formula & symmetry & system & functional & result \\
\hline
TaSb & I4_1md & no spin & DFT-r2SCAN & volumetric mass density 11.92 g/cm^3; cohesion energy 5.23 eV per atom; total DOS at the Fermi energy 0.088 per eV per atom \\
LiSrP & P-6m2 & - & HSE06, of the electrons alone, at long wavelengths & double refraction 0.238; refractive index 2.620 \\
InF3 & R-3c & - & DFT-r2SCAN & static dielectric constant κ 6.1 \\
TlCrSe2 & R-3m & - & DFT-HSE06 & computed band-gap energy 0.00 eV \\